formula, space group, case, method, ⟨dNN⟩ [Å], film thickness measured between the outermost atomic centers [Å], minimum nearest-neighbour distance [Å]
(010) Bi1 Cu1 Sn1 Te3 surface, No. 11, 4.2 Å film, r²SCAN, 2.700, 3.381, 2.440